Compound  Space group  Theory  Reflectance dip wavelength [nm]  Reflectance at the dip [%]
CaCo2Zn  R3m  r²SCAN  650  47